Simulation summary

Ac2O2S [P-3m1] by r2SCAN => ΔE_f -3.4 eV atom⁻¹
BaSrPd4Sn2 [P-6m2] by r2SCAN => ΔE_f -0.7 eV atom⁻¹